When the complex formed by substitutional Mg on the Al site and substitutional Li on the Al site in wurtzite AlN (charge -1, spin 1, about Cs symmetry, nucleus: Mg with 4 N at 2.01 to 2.05 Å, part of the defect, 2.02 Å from the atom with the most spin) is calculated with PBEsol on HSE06 geometries (remark: the isotropic part lacks core polarization), the ²⁵Mg isotropic hyperfine coupling constant is 1.56 MHz and the ²⁵Mg axial hyperfine parameter b (A∥ = a + 2b) is -0.30 MHz.

When the complex formed by substitutional Mg on the Hf site and substitutional Mg on the Hf site in ferroelectric orthorhombic HfO2 (charge -1, spin 1/2, about C1 symmetry, nucleus: Mg with 7 O at 1.95 to 2.35 Å, part of the defect, 2.06 Å from the atom with the most spin) is calculated with r2SCAN on HSE06 geometries (remark: this charge is never the stable one; the electron may be partly the host's own; the isotropic part lacks core polarization), the ²⁵Mg isotropic hyperfine coupling constant is 0.92 MHz and the ²⁵Mg axial hyperfine parameter b (A∥ = a + 2b) is -0.28 MHz.